When hole transport in tetragonal yttrium pyrogermanate is calculated with HSE06 + spin-orbit coupling (remark: The holes are so heavy that they may hop rather than move in bands, which the calculation assumes), the (S²σ/τ)_max at T = 900 K is 8.9 ×10¹⁰ W/(m K² s).
When hole transport in BaCaGe (space group Pnma) is calculated with r²SCAN + spin-orbit coupling (remark: The undoped crystal's own electrons and holes change the coefficient by 10 μV/K or more up to 10¹⁹ per cm³ at 600 K and up to 10²⁰ at 900 K, and the second set's often at heavier doping and lower temperature too. Those values, of which some even have their sign reversed, hang on the gap, and on giving electrons and holes the same relaxation time. r2SCAN usually makes a gap too narrow. HSE06 gives these bands a gap of 0.68 eV), the (S²σ/τ)_max at T = 900 K is 25 ×10¹⁰ W/(m K² s).
When electron transport in cesium tetraperoxotantalate (Cs3Ta(O2)4) (space group I-42m) is calculated with HSE06 + spin-orbit coupling, the (S²σ/τ)_max at T = 300 K is 11 ×10¹⁰ W/(m K² s), the (S²σ/τ)_max at T = 600 K is 25 ×10¹⁰ W/(m K² s) and the (S²σ/τ)_max at T = 900 K is 31 ×10¹⁰ W/(m K² s).
We ran HSE06 + spin-orbit coupling on electron transport in Pb3SnTe4 (space group Pm-3m) and found that its maximum S²σ/τ at 600 K for abs(S) ≥ 100 μV/K is 14 ×10¹⁰ W/(m K² s) and its maximum S²σ/τ at 900 K for abs(S) ≥ 100 μV/K is 33 ×10¹⁰ W/(m K² s).
We ran HSE06 + spin-orbit coupling on electron transport in hexagonal gallium(III) sulfide and found that its maximum S²σ/τ at 900 K for abs(S) ≥ 100 μV/K is 26 ×10¹⁰ W/(m K² s).
When electron transport in C5H6BiCl4N (space group Cc) is calculated with HSE06 + spin-orbit coupling, the (S²σ/τ)_max at T = 900 K is 9.9 ×10¹⁰ W/(m K² s).
We ran r²SCAN + spin-orbit coupling on electron transport in ordered HgTe0.8S0.2 (space group R3m) (remark: The undoped crystal's own electrons and holes change the coefficient by 10 μV/K or more up to 10¹⁹ per cm³ at 300 K, up to 10²⁰ at 600 K and up to 10²⁰ at 900 K, and the second set's often at heavier doping and lower temperature too. Those values hang on the gap, and on giving electrons and holes the same relaxation time. r2SCAN usually makes a gap too narrow) and found that its maximum S²σ/τ at 900 K for abs(S) ≥ 100 μV/K is 6.4 ×10¹⁰ W/(m K² s).
When electron transport in Sr2BN2F (space group Pnma) is calculated with r²SCAN + spin-orbit coupling, the (S²σ/τ)_max at T = 300 K is 5.6 ×10¹⁰ W/(m K² s), the (S²σ/τ)_max at T = 600 K is 17 ×10¹⁰ W/(m K² s) and the (S²σ/τ)_max at T = 900 K is 30 ×10¹⁰ W/(m K² s).
We ran r²SCAN + spin-orbit coupling on electron transport in CaIn2As2 (space group R-3m) (remark: The undoped crystal's own electrons and holes change the coefficient by 10 μV/K or more up to 10¹⁸ per cm³ at 600 K and up to 10¹⁹ at 900 K, and the second set's often at heavier doping and lower temperature too. Those values hang on the gap, and on giving electrons and holes the same relaxation time. r2SCAN usually makes a gap too narrow. HSE06 gives these bands a gap of 0.44 eV) and found that its maximum S²σ/τ at 900 K for abs(S) ≥ 100 μV/K is 44 ×10¹⁰ W/(m K² s).
When electron transport in Sr2PO3N (space group Pnma) is calculated with HSE06 + spin-orbit coupling, the (S²σ/τ)_max at T = 900 K is 16 ×10¹⁰ W/(m K² s).
We ran HSE06 + spin-orbit coupling on electrons in Si(CN2)2 (space group Pn-3m) and found that its (S²σ/τ)_max at T = 300 K is 27 ×10¹⁰ W/(m K² s), its (S²σ/τ)_max at T = 600 K is 45 ×10¹⁰ W/(m K² s) and its (S²σ/τ)_max at T = 900 K is 59 ×10¹⁰ W/(m K² s).
We ran r²SCAN + spin-orbit coupling on holes in InTeSe3 (space group P21/m) (remark: The undoped crystal's own electrons and holes change the coefficient by 10 μV/K or more up to 10²¹ per cm³ at 300 K, up to 10²¹ at 600 K and up to 10²¹ at 900 K, and the second set's often at heavier doping and lower temperature too. Those values hang on the overlap, and on giving electrons and holes the same relaxation time. r2SCAN can close a real gap. HSE06 gives these bands no gap) and found that its (S²σ/τ)_max at T = 600 K is 6.7 ×10¹⁰ W/(m K² s) and its (S²σ/τ)_max at T = 900 K is 9.0 ×10¹⁰ W/(m K² s).
We ran HSE06 + spin-orbit coupling on hole transport in LaPdAs (space group P63/mmc) and found that its (S²σ/τ)_max at T = 300 K is 1.8 ×10¹⁰ W/(m K² s) and its (S²σ/τ)_max at T = 900 K is 12 ×10¹⁰ W/(m K² s).
When electron transport in 2-manganese tetraphosphide is calculated with HSE06 + spin-orbit coupling, the maximum S²σ/τ at 300 K for abs(S) ≥ 100 μV/K is 8.1 ×10¹⁰ W/(m K² s).
When hole transport in CaSb2Te4 (space group R-3m) is calculated with HSE06 + spin-orbit coupling, the (S²σ/τ)_max at T = 600 K is 8.6 ×10¹⁰ W/(m K² s) and the (S²σ/τ)_max at T = 900 K is 16 ×10¹⁰ W/(m K² s).
We ran HSE06 + spin-orbit coupling on holes in ZnMoO4 (space group P-1) (remark: The holes are so heavy that they may hop rather than move in bands, which the calculation assumes) and found that its (S²σ/τ)_max at T = 300 K is 4.2 ×10¹⁰ W/(m K² s), its (S²σ/τ)_max at T = 600 K is 5.2 ×10¹⁰ W/(m K² s) and its (S²σ/τ)_max at T = 900 K is 5.9 ×10¹⁰ W/(m K² s).